Simulation summary

When Cu2RbCs3P2 [No. 6] is calculated with PBEsol+U, the average volume per atom is 30.6 Å3/atom. When CrFe2Pd2 [I4/mmm] (at 4.5 GPa) is calculated with optB88-vdW (remark: doubtful), the average volume per atom is 12.7 Å3/atom. When Nb2PtNi [P4/mmm] is calculated with PET-OMat-S (machine-learned potential), the compression modulus is 201 GPa. When Cu2NaTlSe2 [No. 164] is calculated with LAK (remark: doubtful: it includes the strain energy of another functional's geometry), the formation energy per atom is -0.55 eV per atom. When AgAu5 [No. 65] (ε_[010] = -0.5%, uniaxial) is calculated with EAM (force field), the E_strain is 0.061 meV atom⁻¹ and the uniaxial stress (+ tensile, − compressive) is -0.235 GPa. We ran r2SCAN on In2Al3As3P2 [Imm2] (at 4 GPa) and found that its lattice constant a is 4.009 angstrom, its b-axis lattice constant is 4.009 angstrom, its unit-cell edge length c is 28.39 angstrom, its crystal density is 4.349 g/cc, its ⟨dNN⟩ is 2.430 angstrom and its shortest bond length from P to its first coordination sphere is 2.377 angstrom. We ran PBEsol on TiBiS2 [P-6m2] (+5.4% shear strain between [11-20] and [0001]) and found that its net magnetic moment μ is 0.09 Bohr magnetons per atom. We ran r2SCAN-L on V2LuYSe8 [No. 82] and found that its formation energy per atom is -1.03 eV per atom.